DFT results

crystal & space group & case & method & remark & result \\
\hline
silicon (Si) & Fd-3m & Si-site Ni impurity at the 90-degree Shockley partial dislocation, Burgers vector 1/6⟨112⟩, line along ⟨110⟩, glide plane (111), core structure: glide set, with the double-period reconstruction, one defect per 15.4 Å of line & dielectric-dependent r2SCAN hybrid on r2SCAN geometries & the same calculation in r2SCAN missed its lab check & binding energy to the dislocation (positive if they attract, Fermi level at mid-gap, charge 0 at the core and -1 in the bulk) 1.15 eV \\
silicon carbide (SiC) & P6$_{3}$mc & interstitial hydrogen at the basal 30° Shockley partial with an silicon core, 4H polytype, Burgers vector 1/3⟨1-100⟩, line along ⟨11-20⟩, glide plane (0001), core structure: glide set, with its core atoms paired along the line, one defect per 12.3 Å of line & HSE06 on r2SCAN geometries & the same calculation in r2SCAN missed its lab check in Si & binding energy to the dislocation (positive if they attract, Fermi level 0.72 eV above the valence band) 1.43 eV; binding energy to the dislocation (positive if they attract, Fermi level 2.96 eV above the valence band) 0.28 eV \\
gallium arsenide (GaAs) & F-43m & Ga-site Mg at a perfect 60° dislocation with Ga core, Burgers vector 1/2⟨110⟩, line along ⟨110⟩, glide plane (111), core structure: glide set, with a 5/7 ring and a single period, one defect per 16.0 Å of line & dielectric-dependent r2SCAN hybrid on r2SCAN geometries & the same calculation in r2SCAN missed its lab check in Si; includes the potential of a charged line, which depends on the cell & binding energy to the dislocation (positive if they attract, charge -1) 0.70 eV \\
gallium nitride (GaN) & P6$_{3}$mc & interstitial Li at the threading mixed (a+c) dislocation, b = 1/3⟨11-23⟩, line direction [0001], slip plane (1-100), lowest-energy core found, one defect every 10.4 Å along the line & DFT (r2SCAN) & this method missed its lab check in Si; may not be converged with the cell's size & binding energy to the dislocation (positive if they attract, charge +1) 1.60 eV \\
tungsten (W) & Im-3m & W-site Ti impurity at the screw dislocation (b = 1/2⟨111⟩), slip vector 1/2⟨111⟩, line sense along ⟨111⟩, one defect per 8.2 Å of dislocation length & r2SCAN on PBEsol geometries & this method missed its lab check; only the best place tried, as it's hardly bound or is repelled & binding energy to the dislocation (positive if they attract) 0.03 eV \\